## Bi₃Sb (Cm), (010) slab, d_slab = 4.5 Å
PBEsol results
remark: doubtful: it includes the strain energy of another functional's geometry
E_surf: 0.3 J m⁻²

## Ti₂WSe₃Te₃, sheet
PBEsol results
remark: doubtful
work function: 5.0 eV

## SnS2 (I-42d), (110) surface, 6.5 Å film
PBE0@PBE results
theoretical lowest direct bandgap: 3.446 eV
observed: bulk SnS2 (CdI2 type, P-3m1): smallest direct gap = 2.88 eV (single crystal, forbidden direct transitions, optical absorption)

## InGa2AlO6 (Cm)
PBEsol results
remark: doubtful: the cell and its end members may not have kept one structure
energy of mixing ΔE_mix (reference states: Ga₃AlO₆ and In₃AlO₆, both in space group Cm): -8.428 meV/atom

## Si₄GeC₃ (P-43m), B on the Ge site (BGe), sublattice concentration 1/4
PBEsol results
substitutional energy: -1.9 eV

## CdH2O2 (P-3m1), sheet, 3 layers
optB88-vdW results
E_vac − E_VBM: 4.5 eV

## PtAg (P-6m2)
PBE results
remark: doubtful
DOS near EF (about ±0.4 eV): 0.482 states/eV per atom

## Li2Ag4SnGe (R-3m), neutral Li-on-Ge antisite, 32-atom cell
PBEsol results
average outward relaxation of the first-neighbor shell around the defect: -0.015 Å
largest displacement magnitude among host-lattice atoms: 0.019 Å

## C (R-3m), sheet, 2 layers
rVV10 results
remark: without LO-TO splitting
highest Γ-point phonon frequency: 1552 cm-1

## fluorite-type NiSi₂, (111) slab, d_slab = 12.4 Å
PBEsol results
work function: 4.6 eV
observed: NiSi2 (Fm-3m): work function = 5.03 eV

## α-SnO, N on the O site (NO), sublattice concentration 1/16
LDA results
DOS near EF (about ±0.4 eV): 0.098 states/eV per atom

## TiHfZrNbO8 (Pmmm)
PBE results
remark: doubtful: it includes the strain energy of another functional's geometry
energy of mixing ΔE_mix (reference states: TiHf₂NbO₈ and TiZr₂NbO₈, both in space group Pmmm): 2.696 meV/atom

## Hf2W3Ti3Si8 (Pmm2)
PBEsol results
DOS near EF (about ±0.4 eV): 0.531 states/eV per atom

## SnPtS₂Se₂ (Pm), neutral Pt-on-Se antisite defect (PtSe) (next to 2 Pt and 1 Sn), simulation box of 24 atoms
HSE06@PBE results
theoretical widest gap in the density of states around EF: 1.237 eV
theoretical energy of the lowest unoccupied state relative to the highest occupied state: 1.237 eV

## Nb₄AsP₃ (Pmm2), neutral vacancy on the P sublattice (VP) (site 3 of 3), 32-atom cell, chemical potentials of the pure elements
PBEsol results
E_f: 4.5 eV

## InGaAl₂SeS₅ (Pm)
HSE06 results
remark: doubtful: it includes the strain energy of another functional's geometry
energy of mixing ΔE_mix (reference states: InGaAl₂Se₆ and InGaAl₂S₆, both in space group Pm): 8.648 meV/atom

## 2H-WTe₂, sheet, layer count 1
PBE results
CBM depth below vacuum: 3.5 eV

## GaAl (Aem2), In on the Ga site (InGa), sublattice concentration 1/16
optB88-vdW results
remark: doubtful: it includes the strain energy of another functional's geometry
substitutional energy: 0.4 eV

## TiSiC2 (P3m1), Al substituting for Si (site 1 of 2), 1 in 8
PET-OMat-S+D3(BJ) (machine-learned potential) results
substitutional energy: 1.2 eV

## TaMoS2Se2 (Pm), sheet, 1 layer
PBEsol results
remark: doubtful: it includes the strain energy of another functional's geometry
E_f: -0.9 eV per atom

## Mg₂GeSiN₄ (P2₁)
r2SCAN+rVV10 results
theoretical widest gap in the density of states around EF: 4.019 eV
theoretical energy of the lowest unoccupied state relative to the highest occupied state: 4.019 eV

## SnGeCSiO₈ (Imm2)
PBEsol results
εs: 9

## Ga₂Te₃ (R-3m)
PBEsol results
cell parameter a: 4.055 Å
cell length c: 26.91 Å
ρ: 6.789 g cm⁻³
mean distance to the closest neighbouring atom: 2.780 Å
smallest interatomic separation: 2.740 Å
observed: Ga2Te3 (sphalerite, F-43m): density = 5.75 g/cm³

## In₂GaSbAs₂ (P3m1), neutral Ga-on-Sb antisite defect (GaSb) (next to 3 Ga and 1 In), 36-atom cell, chemical potentials of the pure elements
r2SCAN+rVV10 results
remark: doubtful: it includes the strain energy of another functional's geometry
E_f: 1.4 eV

## GaAlO₃ (R3c), Ge on the Ga site (GeGa), sublattice concentration 1/8
PBEsol results
substitutional energy: 2.7 eV

## wurtzite AlAs
HSE06@PBE results
theoretical lowest direct bandgap: 2.388 eV
observed: AlAs (F-43m): smallest direct gap = 3.13 eV (Γ point)

## 3R-ZrCl₂, sheet, thickness of 2 layers
HSE06@PBE results
theoretical lowest direct bandgap: 2.121 eV

## In₂TeSe (Cm)
PBE+D3(BJ) results
average volume per atom: 32 Å³/atom